DFT results

In-Ga-Zn oxide (amorphous, 2:1:2 metal atomic ratio), O atom (bonded to 2 Ga and 1 Zn; to 1 In, 2 Ga and 1 Zn without the defect; 2.90 Å from the defect) at an O vacancy holding two H (charge 0; as two H on metals; the missing O was bonded to 2 In and 1 Zn; nearest metals Zn at 2.0 Å, In at 2.1 Å, Zn at 2.9 Å, In at 3.1 Å and Zn at 3.4 Å) / HSE06 on r2SCAN geometries (remark: such values missed their lab check; a learned potential made the glass; includes a lasting rearrangement of the glass) / ¹⁷O C_Q -3.63 MHz
bare Ge(100), with buckled dimers (p(2×2)), band of the umbrella of CH3 bonded to C (mixed with the wag of CH2 bonded to C and N; 4 modes per cell) at the reacting site after the step Hf(NEtMe)4 → Hf(NEtMe)3* + NEtMe*, 1.3 nm² cell / r2SCAN+rVV10 (remark: the product may have lower forms) / contribution of the assigned motion to the band 69 %
CTa (Fm-3m), freestanding (100) thin film (t = 2.23 nm), 10 atomic layers thick, [011] transport direction, T = 300 K / r2SCAN meta-GGA (remark: not checked against measurements) / ballistic conductance per unit width at E − EF = -0.2 eV 27.2 G₀/nm / ballistic conductance per unit width at E − EF = -0.1 eV 28.2 G₀/nm / ballistic conductance per unit width at E − EF = +0.1 eV 29.8 G₀/nm / ballistic conductance per unit width at E − EF = +0.2 eV 33.7 G₀/nm
the gas-phase dissociation AlMe2(iPr-amd)⁻ → AlMe2⁻ + iPr-amd, iPr-amd: N,N'-diisopropylacetamidinato / ωB97M-V//ωB97X-D3(BJ) (remark: not checked against measurements; the ion is at best metastable; a dipole-bound anion wouldn't show in this basis) / dissociation energy D_0 3.74 eV
sapphire (Al2O3), F replacing O adjacent to a vacant O site, total magnetic moment 0 μB for q = +1 and 1 μB for q = 0, metastable configuration at q = +1 / HISS (remark: such values missed their lab check) / reorganization energy in charge state +1, from the optimized geometry of charge state 0 1.81 eV / S (q = +1, from the q = 0 geometry) 41 / effective mode energy in charge state +1, one-dimensional +1/0 configuration coordinate 38 meV / reorganization energy in charge state 0, from the optimized geometry of charge state +1 1.89 eV / S (q = 0, from the q = +1 geometry) 38 / effective mode energy in charge state 0, one-dimensional +1/0 configuration coordinate 43 meV
β-Si3N4(0001) with surface densities of 6.0 nm⁻² for NH2 and 6.0 nm⁻² for NH, band of the Mo-N stretch of N bonded to Mo and Si (mixed with the Si-N stretch of N bonded to Mo and Si; twist of NH2 bonded to two Si; one mode per cell) at the reacting site before the step N-MoF5* + N2H4 → N-MoF4(NHNH2)* + HF (earlier: MoF6 binds at N-H and loses F as HF; one surface proton had also moved), 1.5 nm² supercell / DFT (PBEsol) (remark: such values missed their lab check in r2SCAN+rVV10) / harmonic vibrational wavenumber ν̃ 1071 1/cm
Be/Sn co-doped zinc-blende GaN (8.33% Be and 8.33% Sn, as fractions of cation sites), σ = 0, single SQS configuration, Ga40Be4Sn4N48 / DFT-LDA (remark: not checked against measurements) / unit-cell edge length a 4.453 Å
Al2Cu (I4/mcm), freestanding (101) thin film (t = 0.75 nm), 12-atomic-layer slab, Al-terminated on both sides, unrelaxed spacing of 0.34 Å to the subsurface Cu layer, ordered F adlayer of 4.3 atoms/nm² on the top surface / r2SCAN meta-GGA / z(F) − z(highest film atom) 1.36 Å / shortest F(ads)–Al interatomic distance 1.70 Å
Nb(110) slab, initially bare, with S surface coverage of 4.3 atoms per square nanometre, surface unit cell of 0.92 nm² / rev-vdW-DF2//r2SCAN+rVV10 (remark: r2SCAN+rVV10 missed its lab check on level shifts) / vacuum level relative to the Fermi level 5.13 eV / Δφ vs. the unmodified surface 0.41 eV
Si impurity at the bcc W Σ5 (310)[001] symmetric tilt GB, interstitial impurity, 6.3 impurity atoms per nm² / LAK + Landauer transport (remark: the same calculation in r2SCAN missed its lab check on pure metals' clean boundaries; the solute changed the boundary's structure; may not be converged) / solute contribution to the specific grain boundary resistance 0.58 fΩ m² / specific resistance 1.86 fΩ m² / average probability of electron reflection 58.8 % / Landauer G/A 0.3156 ×10¹⁵ S/m²
Sn on In's site near the interface of amorphous HfO2 on amorphous In3GaZn2O8, 0.9 Å into the amorphous In3GaZn2O8 from interface 2, at a site bonded to 6 O / HSE06 hybrid DFT (remark: one site in one model) / spin-only total magnetic moment of the supercell, charge state +1 0.00 μB / closest-neighbor bond length of the Sn atom, to O, charge state +1 2.030 Å / IAO partial charge on Sn (charge state +1) 1.71 e
the aqueous equilibrium [RuO(OH)4] + C4H6O6 ⇌ [RuO2(C4H4O6)(H2O)] + 2 H2O, ligand, in any protonation state: L-tartrate / ωB97M-V/C-PCM//B3LYP-D4 with no outer waters (remark: not checked against measurements, and ωB97M-V/SMD's mean absolute error on binding constants is 9.3 log units) / decimal logarithm of the equilibrium constant K at 25 °C -2.0
AlRh (Pm-3m), vacancy-mediated Ni diffusion, Al-site species + V_Al pair, chemical-potential range cut off by elemental precipitation or spontaneous vacancies, stability against other compounds not imposed / PBEsol on r2SCAN geometries (remark: the same calculation in r2SCAN missed its lab check; diffusion in real samples may be far faster) / Rh-rich activation energy for diffusion via equilibrium vacancies 3.10 eV / Al-rich activation energy for diffusion via equilibrium vacancies 5.03 eV
bare Cu(100), ordered monolayer of the alcohol C12H26O (R-OH → RO* + ½ H2, R = dodecyl), 3.94 molecules per nm², 1 per cell / rev-vdW-DF2 (remark: this kind of calculation missed its lab check; such tilts were far too large) / θ_tilt of the chains (vs surface normal) 48 degrees
phosphorus substituting for silicon with added hydrogen close to the interface between SiO2 and Si(001), depth in Si = 7.8 Å, relative to interface 1 / HISS (remark: one site in one model; the passivant doesn't stay bonded at the defect; the same calculation in HSE06 missed its lab check) / thermodynamic charge-state transition energy (+2/0) from the top of the silicon valence band 0.48 eV
fluorinated wurtzite ZnO(10-10), with 11.9 F per nm², etch step *ZnF + *O + HF(g) + HF(g) → *ZnF-F + *O-H + HF(g), where F is shared with Zn and Zn (HF splitting its H-F bond over ZnF and O, with a second HF as the proton's relay), at a site with one Zn that starts bonded to O at 1.88, O at 1.93, O at 1.99 and F at 2.05 Å, 1.34 nm² cell / r2SCAN+rVV10 (remark: the saddle covers only a later part of the step; the saddle may be that of another motion; the surface is metastable, as it has a lower form; charges from the smooth valence density) / partial charge (Bader) on the reacting zinc at the transition state 1.31 e / partial charge (Bader) on the reacting oxygen at the transition state -1.30 e
the aqueous cleavage of the Si-O bond of Si(CH2Cl)(CH3)2-OSiH3 (a cluster model of a silylated oxide or low-k film) by OH⁻, 3 further explicit waters, etchant at 1 mol/L, associative path / r2SCAN-D4/SMD//B3LYP-D4 (remark: this method missed its lab check) / overall free-energy barrier ΔG‡ (25 °C, largest climb from the reactants or any earlier minimum) 63.2 kJ/mol / log10 of the pseudo-first-order Eyring rate constant per bond in s⁻¹ at 25 °C and 1 mol/L etchant 1.7
N3Nb4 (I4/mmm), vacancy-mediated Li diffusion, Nb-site species + V_Nb pair, chemical-potential range cut off by elemental precipitation or spontaneous vacancies, stability against other compounds not imposed / PBEsol on r2SCAN geometries (remark: the same calculation in r2SCAN missed its lab check; diffusion in real samples may be far faster) / Nb-rich activation energy for diffusion via equilibrium vacancies 5.66 eV / N-rich activation energy for diffusion via equilibrium vacancies 3.62 eV
In-Ga-Zn oxide (amorphous, 1:3:2 metal atomic ratio), O atom (neighbours Ga at 1.84 Å (which has 4 O), Ga at 2.08 Å (5 O), In at 2.18 Å (6 O)), quenched sample no. 6, free of defects, convolved with a 1 eV broadening function, energies calibrated on the observed peak of ZnO / LAK with a full core hole on r2SCAN geometries (remark: such values missed their lab check; a learned potential made the glass) / O K-edge absorption onset at a cross section of 0.25 Mb 532.12 eV / spectral centroid Ec of the oxygen K-edge absorption in the range 528 to 548 eV 538.22 eV / photon energy at the only peak of the oxygen K-edge X-ray absorption spectrum 534.2 eV
otherwise H-passivated Si(001)-(2×1) surface, band of the rock of SiH3 bonded to Ge (2 modes per cell) at the reacting site after the step SiH3Cl(g) → SiH3* + Cl* (at neighbouring atoms of two dimers in one row (bare Ge and bare Ge)), 2.4 nm² supercell / r2SCAN+rVV10 (remark: not checked against measurements; the product may have lower forms) / integrated IR absorption intensity per cell, polarised along the surface normal 0.9 km/mol
beta-Ga2O3 (C2/m), Ti replacing Ga adjacent to a H interstitial defect, charge +1, spin 1/2, on the Ga site with 6 O at a mean 2.00 Å, about C1 symmetry, nucleus: Ga with 6 O at 1.92 to 2.13 Å, 3.19 Å from the atom with the most spin / HSE06 hybrid DFT (remark: the isotropic part lacks core polarization) / smallest-magnitude principal value of the ⁶⁹Ga hyperfine tensor 49.3 MHz / ⁶⁹Ga principal hyperfine coupling constant (second largest in magnitude) 49.7 MHz / gallium-69 hyperfine parameter along the principal axis of strongest coupling 52.0 MHz
AlN, Ge replacing Al adjacent to a vacant N site, total magnetic moment 0 μB for q = 0 and 1 μB for q = -1, metastable configuration at q = 0 / r2SCAN meta-GGA (remark: one charge is never the lowest (negative U); such values missed their lab check) / reorganization energy in charge state 0, from the optimized geometry of charge state -1 0.77 eV / S (q = 0, from the q = -1 geometry) 15 / effective mode energy in charge state 0, one-dimensional 0/-1 configuration coordinate 44 meV / reorganization energy in charge state -1, from the optimized geometry of charge state 0 0.77 eV / S (q = -1, from the q = 0 geometry) 14 / effective mode energy in charge state -1, one-dimensional 0/-1 configuration coordinate 46 meV
ZnInGaO4 (R3m), Mg on Ga's site, ordered model, charge -1, no free-carrier scattering, 1e20 defects/cm³ / PBEsol (partly with r2SCAN force constants) + T-matrix and Boltzmann transport (remark: the same calculation in r2SCAN missed its lab check on dopants that give free carriers; the defect's scattering is probably a little low; the real, disordered material conducts heat much less well) / lattice contribution to the thermal conductivity in the c direction at room temperature 16.3 W/(m K)
In-Ga-Zn oxide (amorphous, 10:1:1 metal atomic ratio), In atom (neighbours O at 2.08, 2.15, 2.22, 2.24 and 2.62 Å; nearest metal In at 3.13 Å; 3.65 Å from the defect) with the most spin in its sphere at an O vacancy (charge +1; the missing O was bonded to 3 In; nearest metals In at 2.2 Å, In at 2.3 Å, In at 2.8 Å, Zn at 3.6 Å and In at 3.7 Å) / r2SCAN meta-GGA (remark: a learned potential made the glass; it may ionize in a larger cell; this form is never the stable one in HSE06) / Ns↑ − Ns↓ in the atom's PAW sphere 0.092 electrons / p-projected spin density integrated over the atomic PAW sphere 0.051 electrons / d-orbital spin population in the atom's PAW sphere 0.004 electrons